When CaPdH2 in No. 123 is calculated with derived from r2SCAN and from the RPA on formation and cohesion (on PBE's orbitals), the correction by the RPA to the formation energy is 0.10 eV per atom.
When Rb2CoPdCl6 in No. 123 is calculated with r2SCAN+U+rVV10, the density is 3.82 g/cm³ and the energy above competing phases is 22 meV/atom.
When AgYS2 in No. 166 is calculated with GGA-PBE, the net moment is 0.00 μB/atom.
When NaSH in P21/m (gap: G0W0, wavelength: 589, thickness: 500) is calculated with r2SCAN with independent particles and G0W0's gap, at 589 nm, the refractive index at 589 nm, if that lies below the direct gap is 1.74 and the birefringence at 589 nm, if that lies below the direct gap is 0.022.
When NaAuBr4 in No. 2 is calculated with HSE06 hybrid DFT, the calculated least direct gap is 2.26 eV.
We ran r2SCAN+U on K2Cu3Mn3O12 in No. 3 and found that its energy of formation is -1.43 eV/atom.
When CaMn3O6 in No. 146 is calculated with r2SCAN meta-GGA, the density is 4.69 g/cm³, the energy above competing phases is 50 meV/atom and the cohesive energy is 5.20 eV/atom.
When baddeleyite-type TiO2 is calculated with r2SCAN+rVV10, the shear modulus is 103 GPa and the Young's modulus is 265 GPa. As measured, TiO2 (phase not stated) has a shear modulus of 112 GPa and a Young's modulus of 280 GPa (typical, dense ceramic).